tetragonal BLiO2 by HSE06, of the electrons alone, at long wavelengths -> birefringence 0.017, refractive index 1.666
orthorhombic lutetium copper oxide LuCuO3 (No. 62) by r²SCAN+U -> shear modulus G 70 GPa, tensile modulus 183 GPa